Computed values

[r²SCAN] amorphous InGaZnO4, In atom (bonded to 6 O; 3.65 Å from the defect) at an O vacancy (charge 0; the missing O was bonded to 1 In, 2 Ga and 1 Zn; nearest metals Ga at 1.5 Å, Ga at 1.7 Å, Zn at 2.2 Å, In at 2.4 Å and Ga at 3.5 Å) (remark: not checked against measurements; a learned potential made the glass; with the core hole its sign may differ): initial-state In 1s core-level binding energy shift relative to the In average in the defect-free film = -0.14 eV, change in the atom's initial-state In 1s binding energy on introducing the defect = -0.03 eV